At the LAK ΔSCF on r2SCAN geometries level, a Ga atom (neighbours O at 1.89, 1.89, 1.98 and 2.09 Å; H at 1.60 Å; nearest metal Ga at 2.85 Å; 1.6 Å from the defect) at an O vacancy holding one H (charge -1; as H on metal; the missing O was bonded to 3 Ga; nearest metals Ga at 1.7 Å, Ga at 1.8 Å, Ga at 2.5 Å, Ga at 3.0 Å and Ga at 3.7 Å) in amorphous Ga2O3 (remark: not checked against measurements; a learned potential made the glass; metals trap two of the electrons, and in HSE06 such forms are almost never as stable as charge +1; without the cell's charged background, about 0.2 eV higher per unit of positive charge) shows a Ga 2p core-level shift (CLS) from the mean Ga binding energy in the pristine film of -0.16 eV.

At the DD-RSH-CAM level, interstitial Ti in MgO in Fm-3m (remark: a lower state may be missing; a further charge may be stable; this method missed its lab check) shows a lowest thermodynamically stable charge state of 0.00 e.

At the LAK on r2SCAN geometries level, a Zn atom (bonded to 4 O at 1.95 to 2.05 Å) in amorphous indium-zinc oxide (1:3 In:Zn) (defect-free, quenched sample 2) (remark: such values missed their lab check; a learned potential made the glass) shows an electric quadrupole interaction constant C_Q(⁶⁷Zn) of 19.7 MHz.

At the transition-state theory on rev-vdW-DF2//r2SCAN+rVV10 level, the reaction N-H* + Mo(MeCp)(CO)2(NO) → N-Mo(CO)2(NO)* + MeCpH (Mo(MeCp)(CO)2(NO) = dicarbonyl(methylcyclopentadienyl)(nitrosyl)molybdenum) at a full inhibitor layer of acetic acid (bound by AcOH + NH2* → C2H3O2* + NH3; 4.3 per nm²) on a-Si3N4 surface bearing 4.3 NH2 groups and 4.3 NH groups per nm² (1.16 nm² cell, gas at 10 Pa) (remark: not checked against measurements; its edge-sharing tetrahedra may be unusually reactive; one patch of a glass that a learned potential made; the slab has a lower form; with estimated vibrations) shows a log k (base 10, k in s⁻¹) for the surface reaction from the adsorbed state at 250 °C of -14.0.

According to rev-vdW-DF2, the NH3 adsorbate on the Al/Ni-terminated NiAl(110) facet has a shortest N–Al bond length between adsorbate and surface of 2.09 Å and a r(N–H) within the adsorbate of 1.03 Å.

According to r2SCAN+rVV10, the reaction [C5H14NSi]* + MoO2Cl2 → Cl* + [C5H14NSi]MoO2Cl* at a full inhibitor layer of (dimethylamino)trimethylsilane (bound by SiMe3(NMe2) → SiC5H14N* + ½ H2; 1.8 per nm²) on bare platinum(111) (1.67 nm² cell) (remark: not checked against measurements) has a reaction energy from the separated reactants to the adsorbed products of -1.02 eV.

According to RPBE + harmonic transition-state theory on rescaled rev-vdW-DF2 geometries and vibrations, outward migration of oxygen at Ta(110) (1.6 O atoms/nm², from its most stable site up to 2.15 Å deep to that on the surface) has a lg(k/s⁻¹) at 200 °C of 11.9, a lg(k/s⁻¹) at 300 °C of 12.1 and a lg(k/s⁻¹) at 400 °C of 12.2.

At the B2GP-PLYP-D3(BJ)//ωB97X-D3(BJ) level, the removal of one chlorine atom from an isolated InCl(OH)2 molecule to leave In(OH)2 (remark: not checked against measurements) shows a bond dissociation energy D_0 of 3.71 eV.